[DFT (PBEsol)] barium hafnium oxide Ba2Hf3O8 in No. 12, (110) facet, slab thickness = 5.7 Å: surface energy = 0.9 J/m²